| compound | symmetry | theory | result |
|---|---|---|---|
| Ta5Hg | P4/mmm, No. 123 | TPSS | density of states within about 0.2 eV of the Fermi level 1.106 states/eV per atom |
| Ca2AgAu | Fm-3m, No. 225 | PBEsol | density of states within about 0.2 eV of the Fermi level 0.691 states/eV per atom; mean Fermi velocity 6.378 10⁵ m/s; shear modulus (Hill average) 21.30 GPa; Young's modulus (Hill average) 55.92 GPa; elastic constant C11 71.07 GPa; elastic constant C12 39.06 GPa |